Simulation summary

Calculations on Ba$_{2}$V$_{5}$As$_{5}$ [#87] with r2SCAN yield a maximum local magnetic moment of 1.36 μ_B, a magnetization of 0.00 T and an absolute DOS spin polarization at E$_{F}$ of 0.00 %.

Calculations on Ge$_{3}$MoO$_{6}$ [#163] with r²SCAN+U yield a maximum local magnetic moment of 1.67 μ_B, a magnetization of 0.00 T and an energy of the lowest non-ferromagnetic order relative to the ferromagnetic state of -407 meV per magnetic atom.